Calculated properties

formula, symmetry, system, method, remark, result
amorphous InGaZnO4 (cooled at 270 K/ps), -, "O atom (bonded to 1 In, 1 Ga and 1 Zn at 1.87 to 2.14 Å), defect-free, quenched sample 8", r2SCAN with semicore states, such values missed their lab check; a learned potential made the glass, oxygen-17 quadrupolar coupling C_Q 5.25 MHz
fluorine-passivated β-Ga₂O₃(010) with 11.6 fluorine atoms per nm², -, "reaction Ga* + 3 F* + PMe3(g) → Ga vacancy + GaF3(PMe3)(g) at a top Ga atom (originally bonded to 3 F and 2 O), 1.37 nm² surface cell", RPBE//r2SCAN+rVV10, "not checked against measurements; the surface is metastable, as it has a lower form", energy of the overall reaction per atom removed 0.82 eV
vapor-phase elimination of atomic H from RuH(CO)₃ to give Ru(CO)₃, -, -, CCSD(T)//ωB97X-D3(BJ), not checked against measurements, energy required to break the bond at T = 0 K 2.54 eV
wurtzite GaN containing 50 at.% scandium relative to total cations, -, "(0001) film, equibiaxial strain -2%, one SQS realization, cell contents Ga₂₄Sc₂₄N₄₈", PBEsol, the same calculation in r2SCAN+rVV10 missed its lab check, optical dielectric constant normal to the c-axis 6.32; high-frequency dielectric constant parallel to the c axis 6.59
low-cristobalite SiO₂(101) (single-silanol coverage: 4.9 nm⁻²), -, "band of the bend of OH bonded to Si (mixed with the Si-O stretch of OH bonded to Si; 3 modes per cell) at the reacting site after the step O-H* + HfBr4 → O-HfBr3* + HBr, cell area 1.6 nm²", r2SCAN+rVV10, "the product may have lower forms; less sure, as it couples to atoms that were held", contribution of the assigned motion to the band 70 %
m-HfO₂, -, "Ru_Hf, charge +1, spin 3/2, about C1 symmetry, nucleus: Hf with 7 O at 2.03 to 2.22 Å, 3.18 Å from the atom with the most spin", DD-PBE0 on HSE06 geometries, hardly checked against measurements for such a metal; the isotropic part lacks core polarization, Hf-177 isotropic HFCC 9.20 MHz; axial part (A∥ − A_iso)/2 of the ¹⁷⁷Hf hyperfine tensor 0.83 MHz
clean ruthenium (0001) surface, -, "reaction Ru(EtCp)(dmpd) → C14H19Ru* + H* (by C-H scission; Ru(EtCp)(dmpd) = (2,4-dimethylpentadienyl)(ethylcyclopentadienyl)ruthenium) at a full inhibitor layer of (dimethylamino)trimethylsilane (bound by SiMe3(NMe2) → SiC5H14N* + ½ H2; 1.9 per nm²), A = 1.57 nm², P = 10 Pa", transition-state theory on optB88-vdW//r2SCAN+rVV10, "not checked against measurements; the inhibitors move aside, over an unknown barrier; with estimated vibrations", "Arrhenius activation energy for reaction from the adsorbed state (250 °C) 0.97 eV; base-10 logarithm of the unimolecular rate constant from the adsorbed state in s⁻¹ at 250 °C 4.6; log k_b (base 10, backward reaction, s⁻¹) at 250 °C 1.2; log10 of the probability of reaction per gas-surface collision at 250 °C -7.3"
second intermediate in the aqueous cleavage of the Si-N bond of Si(NH2)2F-NHSiH3 (a cluster model of silicon nitride) by acid hydrolysis with H3O⁺, -, "2 further explicit waters, etchant at 1 mol/L, associative path; at this point: adduct", B3LYP-D4/C-PCM, -, Si(central)–N(leaving) bond length 1.719 Å; new-bond length d(Si–O) 1.642 Å; angle of the new bond relative to the bond to the leaving group 125 degrees
O-deficient site (V_O) with added F close to the a-HfO₂/a-InGa₃Zn₂O₈ interface, -, "in the amorphous InGa₃Zn₂O₈, 0.7 Å away from interface 1", r²SCAN, one site in one model; shallow levels aren't counted, equilibrium charge state over the entire bandgap of amorphous InGa₃Zn₂O₈ 1 e
an isolated pair of neutral Si and Hf atoms, -, lowest electronic state found, scalar-relativistic r2SCAN, -, HOMO eigenvalue at an interatomic distance of 0.25 Å -4.81 eV; HOMO eigenvalue at an interatomic distance of 0.3 Å -5.28 eV; HOMO eigenvalue at an interatomic distance of 0.35 Å -5.10 eV; HOMO eigenvalue at an interatomic distance of 0.4 Å -4.57 eV; HOMO eigenvalue at an interatomic distance of 0.45 Å -4.02 eV; HOMO eigenvalue at an interatomic distance of 0.5 Å -4.02 eV
normal In-O bond near the interface of a-HfO₂ on a-InGaZn₄O₇, -, "0.7 Å into the amorphous InGaZn4O7 from interface 2, total charge 0, reaction: In-O + H2 → In-H + H-O", RPBE, one path at one site in one model; not checked against measurements, "energy barrier from the initial state to the transition state 1.42 eV; E_a,rev 1.11 eV; reaction energy (negative = exothermic) 0.31 eV"
H₃O⁺-assisted cleavage of the Si–Ge bond by HF in water for the SiH₂(GeH₃)-GeH₃ cluster model of SiGe, -, "extra explicit H2O: 3, etchant: 1 mol/L, preassociated, pathway: direct, no adduct", LC-ωPBE-D3(BJ)/SMD//B3LYP-D4, this method missed its lab check; ωB97M-V's barriers for Ge and SiGe are far above those from measured etch rates, "Gibbs energy of activation at 25 °C taken as the largest increase from the reactants or any preceding minimum 140.3 kJ/mol; log₁₀(k_TST/s⁻¹) per bond (25 °C, [preassociated etchant] = 1 M) -11.8"
gaseous RhF5⁻, -, "doublet, anion of: rhodium pentafluoride", ωB97X-D3(BJ), -, zero-point energy E_ZP 0.285 eV; lowest harmonic frequency 167 cm⁻¹; maximum harmonic wavenumber ν̃_max 676 cm⁻¹
TiN, Fm-3m, "free-standing 0.64 nm thick (100) film, 3 atomic layers, with 5.6 N atoms/nm² adsorbed in an ordered layer on the top face, 300 K, current along [011]", RPBE on rescaled r2SCAN geometries, not checked against measurements, ballistic conductance per width G/W at -0.2 eV relative to the Fermi level 5.67 G₀/nm; ballistic conductance per width G/W at -0.1 eV relative to the Fermi level 6.91 G₀/nm; ballistic conductance per width G/W at +0.1 eV relative to the Fermi level 7.46 G₀/nm; ballistic conductance per width G/W at +0.2 eV relative to the Fermi level 8.59 G₀/nm
S impurity at the Sigma 3 (112) symmetric tilt boundary about [1-10] in bcc Mo, -, 0.73 nm² per solute atom, r²SCAN, only its sign was checked against measurements, "change in Griffith work of interfacial separation per solute atom (Rice-Wang, negative if embrittling), solute at the energetically preferred site on either fracture surface -3.71 eV; W_sep(segregated) − W_sep(clean), solute at the lowest-energy site on either fracture surface -0.81 J m-2"
amorphous organosilicate dielectric (SiCOH) averaging 0.33 methyl groups per silicon atom (simulated as Si₃₀C₁₀O₅₅H₃₀), -, one NH3 molecule, rev-vdW-DF2 on r2SCAN+rVV10 geometries, "not checked against measurements; the glass is a bond-switching model; in some cells what the saddle joins is unconfirmed, or a lower path may be missing, or the top is approximate, as no saddle converged", "median activation energy of permeability for 5 model cells (peak of the lowest-barrier path across the glass, gas-phase reference) 0.36 eV; overall diffusion barrier along the optimal minimum-energy path (MEP) through the glass, referenced to the lowest-energy site (5-cell median) 0.80 eV"